Computed values

Sc₂GeS₅ (space group P1̄)
functional: r2SCAN+rVV10
formation enthalpy: -1.48 eV atom⁻¹

BaYCuO₃ (space group Pbcm)
functional: PET-MAD, harmonic, on a structure that the potential relaxed and DFT didn't
lowest Γ-point optical phonon frequency from a machine-learned potential (negative if imaginary): 26 1/cm
highest Γ-point phonon frequency without LO-TO splitting (machine-learning potential): 717 1/cm
lowest cell-doubling zone-boundary phonon frequency (MLIP, imaginary modes shown as negative): 7 1/cm
most negative phonon frequency (MLIP, 0 if no imaginary modes): 0 1/cm
maximum phonon frequency (machine-learning potential): 717 1/cm
⟨ωph⟩ (ML potential): 263 1/cm

Ga₅As₄P (space group P4̄m2)
functional: r2SCAN+rVV10
theoretical density: 5.13 g/cm3
signed distance to the hull of all other phases (positive above): 4 meV per atom
cohesive energy (E_coh): 3.55 eV atom⁻¹

BaMg₂P₂ (space group I4/mmm), compare: structure
functional: LDA against the same structure
LDA energy relative to the lower-energy structure reported for its trial: 30 meV per atom

Ga₂TeF₄ (space group Pmma)
functional: r2SCAN+rVV10
formation enthalpy: -2.21 eV atom⁻¹

LiFe2NbO6 (space group Pbcn)
functional: r²SCAN
energy lowering from the most stable collinear to a spiral spin structure: 3.0 meV per magnetic atom
canting angle from collinear alignment of the spin spiral's closest spins that rotate relative to each other: 80 degrees

GaHF4 (space group P-1)
functional: r2SCAN+rVV10
formation enthalpy: -2.52 eV atom⁻¹

MnZrSe₃ (space group P1̄)
functional: r2SCAN+rVV10
magnetic moment per atom: 0.00 Bohr magnetons per atom